DFT results

HSE06 ΔSCF on r2SCAN+rVV10 geometries gives an N atom (in C9H22N3, which has no bond to the surface; bonded to H and 2 C; donating an H bond to O) of reacted N,N'-diisopropyl-N'',N''-dimethylguanidine (turned into C9H22N3 (with H from the slab, with no bond to the surface)) on α-cristobalite SiO2(101) with 4.9 single silanols per nm² (coverage 0.61 per nm²) (remark: not checked against measurements; other products may be lower) a core-level N 1s binding-energy shift (relative to N bonded to H and 2 C in gaseous Hguan) of 0.60 eV. PBEsol ΔSCF on r2SCAN+rVV10 geometries predicts that an N atom (in Cl2H2HfN; bonded to 2 H and Hf; accepting an H bond from N) of the adsorbed product of the step N-HfCl3* + NH3 → N-HfCl2(NH2)* + HCl (earlier: HfCl4 binds at N-H and loses Cl as HCl) on NH2- and NH-covered beta-phase Si3N4(0001) (6.0 and 6.0 per nm², respectively) (surface coverage 0.67 nm⁻²) (remark: not checked against measurements; the product may have lower forms) has a N 1s binding energy shift relative to N bonded to 3 H in gas-phase NH3 of -4.29 eV.